Computed values

Crystal & Symmetry & Theory & Remark & Energy of mixing from Sr2Br3I and Sr2Cl3I in the P-6m2 structure [meV/atom] \\
\hline
ordered SrBr$_{0.5}$ClI$_{0.5}$ & P-6m2 & r²SCAN & doubtful: the cell and its end members may not have kept one structure & -0.535 \\